With LDA, we obtain for wurtzite gallium monoarsenide in P6₃mc, #186 (+3.6% [112̄0] uniaxial strain) a lowest zone-centre optic mode frequency (negative when imaginary) of 54.45 cm^-1.
With PBE, we obtain for GeSi3 in P3m1 (+1.5% biaxial strain in the (0001) plane) a lowest zone-centre optic mode frequency (negative when imaginary) of 86.56 cm^-1.
With PBE, we obtain for TiCo₂Al in P4/mmm, #123 a lowest zone-centre optic mode frequency (negative when imaginary) of 182.8 cm^-1.
Calculations on Si₂GeN₄ in P2₁/m, #11 (+2% [010] uniaxial strain) with GFN1-xTB (tight binding) yield a lowest zone-centre optic mode frequency (negative when imaginary) of 108.8 cm^-1.
Calculations on t-zirconium oxide (at a pressure of 2 GPa) with rigid-ion Morse (force field) (remark: doubtful: this method may have relaxed the cell to another structure than the given one) yield a lowest zone-centre optic mode frequency (negative when imaginary) of 444.9 cm^-1.
Calculations on Mg4As2Se in P4/mmm with LDA yield a lowest zone-centre optic mode frequency (negative when imaginary) of 19.21 cm^-1.
With PBE+D3, we obtain for wurtzite lithium fluoride in P6₃mc, #186 a lowest zone-centre optic mode frequency (negative when imaginary) of 143.7 cm^-1.
Calculations on Zr₂CN in P3̄m1, #164 with PBE yield a lowest zone-centre optic mode frequency (negative when imaginary) of 177.8 cm^-1.